Calculated properties

Task: estimate the LDA result for Cr3AgO8 (C2/m).
Answer: largest spin moment on one atom 2.330 μB

Q: What does r2SCAN-L give for WCoNi6 (P4/mmm) (remark: doubtful: it includes the strain energy of another functional's geometry)?
A: The formation energy is 0.02 eV per atom.

Q: What does SevenNet-0 (machine-learned potential) give for Ga3Al2N4As (Cm)?
A: The elastic Debye temperature is 453.9 K.

Task: estimate the r2SCAN result for CaCuAsF (P4/nmm) (-0.5% uniaxial strain along [100]).
Answer: volume 16.3 Å³ per atom

Q: What does rVV10 give for C22H24Te4 (P-1) (remark: doubtful)?
A: The electron effective mass is 5.12 electron masses.

Q: What does rMS-RPBEl give for ordered Hf0.5Zr1.5SiC3 (P3m1) (remark: doubtful: it includes the strain energy of another functional's geometry)?
A: The formation energy is -0.10 eV per atom.

Q: What does rSCAN give for γ-nitrogen (N) (remark: doubtful)?
A: The hole mass (harmonic mean over directions) is 4.575 m_e.

Task: estimate the r2SCAN result for Cu3AuS2 (R32) (+3% uniaxial strain along [0001]).
Answer: mean transverse strain -0.595 %

Q: What does AM05 give for LaSr3Pd (I4mm)?
A: The density of states within about 0.2 eV of the Fermi level is 1.080 states/eV per atom.

Q: What does HSE03+SOC give for ordered IrRh2Al1.5Ga1.5 (Pmmm)?
A: The density of states within about 0.4 eV of the Fermi level is 0.265 states/eV per atom.

Q: What does LDA give for ordered Zn0.5Hg0.5S0.5Se0.5 (P3m1) (on the lattice of CdHgSSe)?
A: The theoretical band gap is 0.00 eV.

Q: What does HSE06 give for In3AsSb2 (P-3m1) (P3m1 order with 17% unlike pairs) (remark: doubtful: a label or description may not fit the structure that was computed)?
A: The theoretical band gap is 0.00 eV.

Q: What does r2SCAN give for CsHg2InTe4 (I222)?
A: The lattice constant a is 7.381 Å, the lattice constant b is 9.235 Å, the lattice constant c is 9.844 Å, the density is 5.738 g/cm³ and the mean distance to the nearest neighbour is 2.847 Å.

Q: What does PBEsol give for Fe4CoNi15 (P4/mmm) (-3% uniaxial strain along [110])?
A: The lattice constant a is 3.427 Å, the lattice constant c is 17.76 Å, the density is 9.258 g/cm³, the mean distance to the nearest neighbour is 2.387 Å, the shortest distance from Ni to its first shell of neighbours is 2.387 Å and the longest distance from Ni to its first shell of neighbours is 2.472 Å.

Q: What does PBEsol give for TlAsP2S6 (P21)?
A: The theoretical smallest direct gap is 1.787 eV.

Task: estimate the HSE06 result for K7In5Sb4O16 (P2) (remark: doubtful).
Answer: electron effective mass 1.43 electron masses

Task: estimate the HSE06 result for Nb5WCo4 (P4/mmm) (+1.5% uniaxial strain along [001], other dimensions held).
Answer: theoretical band gap 0.00 eV

Q: What does r2SCAN give for Li2CdSi (Fm-3m)?
A: The density of states within about 0.2 eV of the Fermi level is 0.323 states/eV per atom, the mean Fermi velocity is 8.092 10⁵ m/s, the shear modulus (Hill average) is 17.56 GPa, the Young's modulus (Hill average) is 46.61 GPa, the elastic constant C11 is 46.44 GPa and the elastic constant C12 is 44.07 GPa.

Task: estimate the PET-OMat-S (machine-learned potential) result for TbMnSb2 (P4/nmm).
Answer: formation energy -0.53 eV per atom

Task: estimate the r2SCAN result for MnCr6Ga6 (Immm).
Answer: formation energy 0.13 eV per atom

Q: What does PBEsol give for UBi2O6 (P-3m1) (+2% biaxial strain in the (0001) plane)?
A: The theoretical smallest direct gap is 1.629 eV.

Q: What does PET-OMat-S (machine-learned potential) give for Fe2TlS2 (I4/mmm)?
A: The volume is 18.1 Å³ per atom.

Task: estimate the PBEsol result for ordered In0.6Ga0.4As0.2Sb0.8 (R3m) (-0.5% biaxial strain in the (0001) plane).
Answer: density of states within about 0.2 eV of the Fermi level 0.039 states/eV per atom, energy relative to the unstrained cell 0.511 meV/atom and mean in-plane stress, positive in tension -0.500 GPa

Task: estimate the r2SCAN result for Ca2AuCu4As3 (P-4m2).
Answer: density of states within about 0.2 eV of the Fermi level 0.299 states/eV per atom